In2H2Cl3F (Fmmm) / DFT (PBE) / mean nearest-neighbour (NN) distance of chlorine for a coordination number of 2 2.565 Å
Cs2Mg2Cl3I3 (Pm) / DFT (PBEsol) / mean nearest-neighbour (NN) distance of chlorine for a coordination number of 2 2.464 Å